First-principles data

1. a-InGaZnO (In:Ga:Zn = 2:1:2), O atom (bonded to 2 In, 1 Ga and 1 Zn; 3.06 Å from the defect) at an O vacancy with one H 2.2 Å away (charge -1; as H on metal; the missing O was bonded to 3 In and 1 Ga; the metals nearest to the vacant site are Ga at 1.6 Å, In at 2.2 Å, In at 2.5 Å, In at 2.5 Å and Ga at 3.4 Å): DFT-r2SCAN (remark: such values missed their lab check; a learned potential made the glass; it may ionize in a larger cell; metals trap two of the electrons, and in HSE06 such forms are almost never as stable as charge +1) ¹⁷O quadrupole coupling C_Q (eQV_zz/h) 2.81 MHz, quadrupolar asymmetry parameter η_Q 0.17
2. amorphous GaZnO_x (Ga/Zn = 2/1), O atom (bonded to 2 Ga and 1 Zn; 3.71 Å from the defect) at interstitial H (charge -1; as a hydroxyl; nearest metals Zn at 2.3 Å, Ga at 2.5 Å, Ga at 3.1 Å, Zn at 3.4 Å and Ga at 3.4 Å): LAK on r2SCAN geometries (remark: such values missed their lab check; a learned potential made the glass; metals trap two of the electrons) ¹⁷O quadrupole coupling C_Q (eQV_zz/h) 4.71 MHz